A neutral Ir-on-V antisite in VMnIr2 (P4/mmm) (32-atom cell, from the pure elements) was studied in PBEsol (remark: doubtful), where its formation energy equals 1.32 eV. CaTi2WO8 (C2/m) was studied in HSE06, where its calculated smallest direct gap equals 3.722 eV. Within PBEsol+DMFT, Bi at the Ti position (site 2 of 2) in TiAl3 (I4/mmm) (x_Bi = 25%) is found to have a largest lasting moment of a d shell in the paramagnet of 0.118 μB and a largest instantaneous moment of a d shell of 1.663 μB. Within PBEsol, a neutral Sc self-interstitial in Sc6As5Se (C2/m) (36-atom supercell, referenced to the pure elements) is found to have a formation energy of 4.08 eV.